First-principles data

cubic AlRu (Pm-3m), nitrogen atoms inserted at random interstitial positions, c = 2.8/100 per lattice site by PBEsol => g(E_F), electronic density of states per atom at the Fermi level 0.81 states/(eV atom)